Calculated properties

## InP in F-43m, in shear on (111) along [-1-12], other stresses relaxed
r2SCAN results
ε⊥ (normal to the slip plane) at shear strain γ = 21%: 1.1 %
ε⊥ (normal to the slip plane) at shear strain γ = 24.5%: 1.6 %
ε⊥ (normal to the slip plane) at shear strain γ = 28%: 2.1 %

## Au in Fm-3m, in shear on (110) along [1-10], other stresses relaxed
r2SCAN results
ε⊥ (normal to the slip plane) at shear strain γ = 17.5%: -3.1 %
ε⊥ (normal to the slip plane) at shear strain γ = 21%: -4.2 %
ε⊥ (normal to the slip plane) at shear strain γ = 24.5%: -5.3 %

## OZn in P6_3mc, wurtzite structure, in shear on (0001) along [1-100], other stresses relaxed
r2SCAN results
ε⊥ (normal to the slip plane) at shear strain γ = 21%: 0.5 %
ε⊥ (normal to the slip plane) at shear strain γ = 24.5%: 0.5 %
ε⊥ (normal to the slip plane) at shear strain γ = 28%: 0.4 %
ε⊥ (normal to the slip plane) at shear strain γ = 31.5%: 0.4 %
ε⊥ (normal to the slip plane) at shear strain γ = 35%: 0.4 %
ε⊥ (normal to the slip plane) at shear strain γ = 38.5%: 0.4 %

## NTi in Fm-3m, under a constant hydrostatic tension of 2 GPa, in shear on (110) along [1-10], other stresses relaxed, stress and strain counted from the hydrostatic state
r2SCAN results
remark: past the first instability in r2SCAN
ε⊥ (normal to the slip plane) at shear strain γ = 14%: 2.7 %
ε⊥ (normal to the slip plane) at shear strain γ = 17.5%: 4.2 %
ε⊥ (normal to the slip plane) at shear strain γ = 21%: 6.0 %
ε⊥ (normal to the slip plane) at shear strain γ = 24.5%: 7.9 %

## N4Si3 in P6_3/m, β-Si3N4-type structure, in shear on (01-10) along [0001], other stresses relaxed
r2SCAN results
ε⊥ (normal to the slip plane) at shear strain γ = 21%: -0.5 %
ε⊥ (normal to the slip plane) at shear strain γ = 23.1%: -0.6 %
ε⊥ (normal to the slip plane) at shear strain γ = 23.8%: -0.7 %
ε⊥ (normal to the slip plane) at shear strain γ = 24.5%: -0.7 %
ε⊥ (normal to the slip plane) at shear strain γ = 24.9%: -0.7 %

## SiO2 in P3121, α-quartz structure, in shear on (01-11) along [2-1-10], other stresses relaxed
r2SCAN results
remark: the indices depend on the axes' setting, which may be turned 180° about c from the usual one
ε⊥ (normal to the slip plane) at shear strain γ = 21%: -1.6 %
ε⊥ (normal to the slip plane) at shear strain γ = 24.5%: -1.9 %
ε⊥ (normal to the slip plane) at shear strain γ = 28%: -2.3 %
ε⊥ (normal to the slip plane) at shear strain γ = 29.8%: -2.6 %
ε⊥ (normal to the slip plane) at shear strain γ = 31.5%: -3.2 %
ε⊥ (normal to the slip plane) at shear strain γ = 35%: -4.1 %

## CeO2 in Fm-3m, fluorite-type structure, in shear on (001) along [110], other stresses relaxed
r2SCAN results
ε⊥ (normal to the slip plane) at shear strain γ = 21%: 1.5 %

## TaN in P-6m2, WC-type structure, in shear on (0001) along [2-1-10], other stresses relaxed
r2SCAN results
ε⊥ (normal to the slip plane) at shear strain γ = 1.4%: 0.0 %
ε⊥ (normal to the slip plane) at shear strain γ = 3.5%: 0.1 %
ε⊥ (normal to the slip plane) at shear strain γ = 7%: 0.2 %
ε⊥ (normal to the slip plane) at shear strain γ = 10.5%: 0.5 %
ε⊥ (normal to the slip plane) at shear strain γ = 14%: 0.9 %

## Si in Fd-3m, ordered alloy with Bi on 1 of 16 Si sites, neutral Si15Bi cell of symmetry F-43m, in shear on (111) along [11-2], other stresses relaxed
r2SCAN results
ε⊥ (normal to the slip plane) at shear strain γ = 21%: 0.7 %
ε⊥ (normal to the slip plane) at shear strain γ = 24.5%: 0.6 %
ε⊥ (normal to the slip plane) at shear strain γ = 28%: 0.3 %
ε⊥ (normal to the slip plane) at shear strain γ = 31.5%: 0.0 %
ε⊥ (normal to the slip plane) at shear strain γ = 35%: -0.3 %
ε⊥ (normal to the slip plane) at shear strain γ = 38.5%: -0.7 %

## Ge in Fd-3m, in biaxial tension in (111), equal strains in the plane, free along its normal
r2SCAN results
out-of-plane strain at 0.8% biaxial strain: -0.3 %
out-of-plane strain at 2% biaxial strain: -0.7 %
out-of-plane strain at 4% biaxial strain: -1.3 %
out-of-plane strain at 6% biaxial strain: -1.9 %
out-of-plane strain at 8% biaxial strain: -2.6 %
out-of-plane strain at 10% biaxial strain: -3.1 %

## CaF2 in Fm-3m, fluorite-type structure, in shear on (001) along [100], other stresses relaxed
r2SCAN results
ε⊥ (normal to the slip plane) at shear strain γ = 21%: 0.8 %

## AsGa in F-43m, under a constant hydrostatic pressure of 4 GPa, in shear on (111) along [11-2], other stresses relaxed, stress and strain counted from the hydrostatic state
r2SCAN results
ε⊥ (normal to the slip plane) at shear strain γ = 21%: 0.0 %
ε⊥ (normal to the slip plane) at shear strain γ = 24.5%: -0.1 %
ε⊥ (normal to the slip plane) at shear strain γ = 28%: -0.4 %
ε⊥ (normal to the slip plane) at shear strain γ = 31.5%: -0.8 %
ε⊥ (normal to the slip plane) at shear strain γ = 35%: -1.2 %
ε⊥ (normal to the slip plane) at shear strain γ = 38.5%: -1.6 %

## C in Fd-3m, ordered alloy with N on 1 of 16 C sites, neutral C15N cell of symmetry R3m, in shear on (111) along [11-2], other stresses relaxed
r2SCAN results
remark: the cell distorts with no load, and only one orientation of that was followed
ε⊥ (normal to the slip plane) at shear strain γ = 9.6%: 0.3 %

## W in Im-3m, in biaxial tension in (111), equal strains in the plane, free along its normal
r2SCAN results
remark: past the first instability in r2SCAN
out-of-plane strain at 24% biaxial strain: -9.6 %

## AlN in P6_3mc, ordered alloy with As substituting for 1 of 8 N atoms, wurtzite structure, neutral Al8N7As cell of symmetry P3m1, in shear on (10-10) along [-12-10], other stresses relaxed
r2SCAN results
ε⊥ (normal to the slip plane) at shear strain γ = 17.5%: 2.3 %
ε⊥ (normal to the slip plane) at shear strain γ = 19.2%: 2.6 %
ε⊥ (normal to the slip plane) at shear strain γ = 21%: 3.0 %
ε⊥ (normal to the slip plane) at shear strain γ = 24.5%: 3.5 %
ε⊥ (normal to the slip plane) at shear strain γ = 28%: 4.0 %

## Ta in Im-3m, in shear on (112) along [11-1], other stresses relaxed
r2SCAN results
ε⊥ (normal to the slip plane) at shear strain γ = 1.4%: -0.1 %
ε⊥ (normal to the slip plane) at shear strain γ = 3.5%: -0.3 %
ε⊥ (normal to the slip plane) at shear strain γ = 7%: -0.5 %
ε⊥ (normal to the slip plane) at shear strain γ = 8.8%: -0.6 %
ε⊥ (normal to the slip plane) at shear strain γ = 9.6%: -0.8 %
ε⊥ (normal to the slip plane) at shear strain γ = 10.5%: -0.9 %